* vacant oxygen site near the boundary between amorphous SiO₂ and the (2̄01) face of β-phase Ga₂O₃, 2.9 Å into the β-Ga2O3 from interface 1, at a site bonded to 4 Ga: HSE06 (remark: one site in one model; this method missed its lab check) isotropic Ga-69 hyperfine coupling of the atom with the most spin (charge state -1) 3456.4 MHz